crystal; space group; system; method; remark; result
the reaction cyclo[CH(SiCl)CHCHCHCH]* → cyclo[CH(Si)CHCHCHCH]* + Cl* on Ni-terminated δ-Ni2Si(100) (axes b < a < c); -; -; rev-vdW-DF2; not checked against measurements; reaction energy with each species adsorbed separately -0.34 eV
the aqueous cleavage of the Si-O bond of Si(OSiH3)2(NH2)-OSiH3 (a cluster model of silicon oxynitride) by HF2⁻; -; 3 further explicit waters, etchant at 1 mol/L, associative path; ωB97M-V/C-PCM//B3LYP-D4; "this method missed its lab check; probably overstates the barrier, as another protonated group would leave first"; "activation free energy at 25 °C (largest rise from the reactants or any earlier minimum) 73.9 kJ mol⁻¹; log10 of the reaction rate per bond in 1/s from the Eyring equation at 25 °C with 1 M etchant -0.2"
oxygen vacancy in amorphous In–Zn–O (In:Zn = 2:1); -; simulation cell of 168 atoms, sample ID 3; HSE06 (relaxed in HSE06); "a learned potential made the glass; not checked against measurements; the RPA puts such levels lower in energy; corrected for the glass's own relaxation"; defect level +2/0 below E_C (positive = below the CBM), with each charge state at its minimum-energy site -0.38 eV
GaN; -; P–O defect pair (PN–ON), charge +1, atom: O with 4 Ga at 2.01 to 2.03 Å, part of the defect; PBEsol ΔSCF on r2SCAN geometries; such values missed their lab check; O 1s XPS chemical shift vs. O on the N site (q = +1) -0.05 eV
AlPt; P213, #198; substitutional O (O_Pt) in the off-centre configuration; r²SCAN; -; "ΔV_rel, 216-site supercell -0.1 Å^3; nearest defect atom–Al distance 1.84 angstrom; distance of the O defect atom from the centre of its site 1.15 angstrom; net atomic charge of the O defect atom from Bader analysis -1.75 e"
amorphous In-Ga-Zn-O (In:Ga:Zn = 5:1:3); -; "O atom (bonded to 2 In and 1 Ga; 3.35 Å from the defect) at interstitial H (charge -1; as a hydroxyl; nearest metals Zn at 2.4 Å, Ga at 2.5 Å, In at 2.6 Å, In at 2.7 Å and In at 2.8 Å)"; HSE06 on r2SCAN geometries; "such values missed their lab check; a learned potential made the glass; metals trap two of the electrons, and in HSE06 such forms are almost never as stable as charge +1"; electric quadrupole coupling constant C_Q of the O-17 nucleus 5.25 MHz
gaseous Al(SiMe3)Cl2⁺; -; doublet, cation of: dichloro(trimethylsilyl)aluminium; ωB97X-D3(BJ); -; "Al–Si distance 2.507 angstrom; distance from the aluminum centre to a ligand chlorine atom 2.044 angstrom; Cl–Al–Cl angle 135 deg; smallest angle subtended at aluminum by its chlorine and silicon neighbours 112 deg; largest ∠Cl–Al–Si 113 deg"
Si0.5Ge0.5(100)(2×1) at 1 ML H coverage (one H on each dimer atom); -; reaction Ge-H* + SiH4 → Ge-SiH3* + H2, simulation cell cross-section 1.22 nm²; HSE06-D3(BJ)//r2SCAN+rVV10; "r2SCAN+rVV10 missed its lab check on barriers; one random arrangement of the alloy"; "barrier height measured from the adsorbed state 2.01 eV; E_TS relative to the separated reactants 1.70 eV"
bare Pt(111) slab; -; "reaction [C4H9S]* + Ru(tmm)(CO)3 → [C4H9S]Ru(tmm)(CO)2* + CO (Ru(tmm)(CO)3 = tricarbonyl(trimethylenemethane)ruthenium) at a full inhibitor layer of butanethiol (bound by BuSH → C4H9S* + ½ H2; 5.4 per nm²), 1.67 nm² periodic slab, gas held at 10 Pa"; transition-state theory on optB88-vdW//r2SCAN+rVV10; "not checked against measurements; from a constrained structure, not a true saddle; with estimated vibrations"; log10 of the first-order rate constant for reaction of the adsorbed species, in s⁻¹, at 250 °C -37.9
phenol adsorbed on hydroxylated α-Al2O3(0001), with 15.3 bridging OH per nm²; -; molecular adsorption, coverage 0.73 nm⁻²; r2SCAN+rVV10; -; "shortest hydrogen-to-acceptor distance, O-H···O, with the H from the adsorbate 1.57 angstrom; maximum adsorption-induced O–H bond length change 0.055 angstrom"
β-SiC; -; Cl_i diffusion, path: the lowest for long-range travel, charge +1; GGA-PBEsol; not checked against measurements; activation energy for migration 1.50 eV
a shorted capacitor of wurtzite GaN (0001) between Ti-ended TiB2(0001) electrodes; -; 8 cation planes thick, AlB2-type TiB2 strained to fit the film, abrupt single-domain model, planes counted from the interface that the polarization points away from; r2SCAN+rVV10; "not checked against measurements; the electrode is strained by up to 5.2%"; "average Bader charge of the cations in cation plane 1 1.60 e; average Bader charge of the cations in cation plane 2 1.62 e; average Bader charge of the cations in cation plane 3 1.62 e; average Bader charge of the cations in cation plane 4 1.62 e; average Bader charge of the cations in cation plane 5 1.62 e; average Bader charge of the cations in cation plane 6 1.62 e"
amorphous ternary oxide containing indium and zinc in a mole ratio of 5 to 1; -; "In atom (neighbours O at 2.10, 2.15, 2.16, 2.26 and 2.50 Å; H at 2.10 Å; nearest metal Zn at 3.22 Å; 2.1 Å from the defect) at an O vacancy holding two H (charge +1; as two H on metals; the missing O was bonded to 4 In and 1 Zn; nearest metals Zn at 1.9 Å, In at 2.4 Å, In at 2.6 Å, In at 2.8 Å and In at 2.8 Å)"; HSE06 on r2SCAN geometries; "a learned potential made the glass; the structure isn't a minimum in HSE06; this method's Ga and In couplings were 30 to 70% too small in two measured radicals; the isotropic part lacks core polarization; this form is never the stable one in HSE06"; "Fermi contact term for ¹¹⁵In -167 MHz; principal ¹¹⁵In hyperfine coupling constant of least magnitude -133 MHz; intermediate-magnitude principal value of the ¹¹⁵In hyperfine tensor -182 MHz; strongest principal hyperfine coupling to the indium-115 nucleus -188 MHz"
gas-phase reaction IrCl4 → IrCl3 + Cl; -; -; a collision-limit estimate on r2SCAN-D4//PBE0-D3(BJ); "not checked against measurements; a ground state's spin is unsure"; "log10 of the upper limit to the high-pressure-limit rate constant (s⁻¹) at 200 °C -12.0; log10 of the upper limit to the high-pressure-limit rate constant (s⁻¹) at 300 °C -6.9; log10 of the upper limit to the high-pressure-limit rate constant (s⁻¹) at 400 °C -3.4"
gamma-TiAl; P4/mmm; (001) top surface, current along [100], single crystal with fully diffuse surfaces; r2SCAN + a Boltzmann size-effect model; "not checked against measurements; its bulk resistivity comes from a calculation that missed its lab check"; "295 K resistivity of a 5 nm-thick film 19.5 μΩ-cm; 295 K resistivity of a 10 nm-thick film 16.7 μΩ-cm; 295 K resistivity of a 20 nm-thick film 15.4 μΩ-cm"
gas-phase dissociation SiH(NHMe)⁻ → Si(NHMe) + H⁻; -; -; ωB97M-V//ωB97X-D3(BJ); "not checked against measurements; more diffuse functions might bind the anion more; the ion is at best metastable"; dissociation energy D_0 2.38 eV
Ru(0001) (clean surface); -; "surface Ru atom (bonded to H and 9 Ru; level with the adsorbate-free surface's top heavy atom; one of 4 alike) beside reacted SiH2Cl2 (split into Cl2Si (on Ru) and 2 × H (on Ru)), areal coverage of 0.99 per square nanometer"; RPBE ΔSCF on r2SCAN+rVV10 geometries; "its lab check passed, but had no case like this; other products may be lower"; "binding energy of the Ru 3d5/2 photoemission line (zero at the Fermi level, calibrated using one measured line) 279.69 eV; Ru 3d5/2 chemical shift referenced to the substrate's own Ru 3d5/2 line -0.31 eV"
neutral Mg atom interacting with a neutral Zn atom in vacuum; -; sign convention: + for a positive Zn end, state: lowest found; scalar-relativistic r2SCAN; -; "dipole at 1.8 Å internuclear separation 0.53 D; dipole at 2 Å internuclear separation 0.39 D; dipole at 2.2 Å internuclear separation 0.26 D; dipole at 2.4 Å internuclear separation 0.15 D; dipole at 2.6 Å internuclear separation 0.05 D; dipole at 2.8 Å internuclear separation -0.03 D"
GaAs; -; Cl substituting for As (ClAs), q = +2, without phonon-carrier scattering; r2SCAN + T-matrix and Boltzmann transport; "this method missed its lab check on dopants that give free carriers; the defect's scattering is probably a little low; rough, as a distortion around the defect is nearly unstable"; "defect density required to reduce the lattice thermal conductivity by 10% at 300 K 4.2e+18 cm⁻³; defect density required to reduce the lattice thermal conductivity by 50% at 300 K 7.7e+19 cm⁻³"
amorphous SiO2 surface with an OH density of 4.1 nm⁻²; -; "reaction [C2H3O2]* + Zr(NMe2)4 → NMe2* + [C2H3O2]Zr(NMe2)3 (Zr(NMe2)4 = tetrakis(dimethylamido)zirconium) at a full inhibitor layer of acetic acid (bound by AcOH + OH* → C2H3O2* + H2O; 3.4 per nm²), less one molecule per cell,, 1.45 nm² periodic slab, gas held at 10 Pa"; transition-state theory on r2SCAN+rVV10; "not checked against measurements; an unconfirmed saddle; one patch of a glass that a learned potential made; the slab has a lower form; with estimated vibrations"; "log10 of the prefactor of the reaction from the adsorbed state in s⁻¹ at 250 °C 13.1; log10 of the first-order rate constant for reaction of the adsorbed species, in s⁻¹, at 250 °C 9.9"
Cl2 on the AlN(0001) surface with 3/4 ML NH2 and 1/4 ML NH3 on the top Al atoms; -; molecular adsorption, coverage 1.00 nm⁻²; ωB97M-V//r2SCAN+rVV10; "not checked against measurements; the slab has an unscreened polarization field"; binding energy to the surface (negative if bound) -0.17 eV
gaseous ZrH; -; name: zirconium monohydride; PBE0-D3(BJ)//ωB97X-D3(BJ); not checked against measurements; negative-ion vertical detachment energy 0.64 eV
β-Si3N4; P63/m, #176; Sb substituting for Si (SbSi), total magnetization (μB): 0 for q = -1, 1 for q = -2; r²SCAN; "it has rearranged away from the named sites; such values missed their lab check"; "structural relaxation energy of the q = -1 state from the atomic positions of the q = -2 state 1.03 eV; Huang–Rhys factor in charge state -1, starting from the geometry of charge state -2 23; effective phonon frequency ħΩ for charge state -1 in the -1/-2 configuration coordinate diagram 38 meV; structural relaxation energy of the q = -2 state from the atomic positions of the q = -1 state 0.96 eV; Huang–Rhys factor in charge state -2, starting from the geometry of charge state -1 25; effective phonon frequency ħΩ for charge state -2 in the -1/-2 configuration coordinate diagram 32 meV"
gas-phase reaction InH2(NHtBu) → InH2(NH2) + Me2C=CH2; -; -; transition-state theory on CCSD(T)//PBE0-D3(BJ); not checked against measurements; "log10[k∞(200 °C)/s⁻¹] -17.9; log10[k∞(300 °C)/s⁻¹] -12.4; log10[k∞(400 °C)/s⁻¹] -8.5"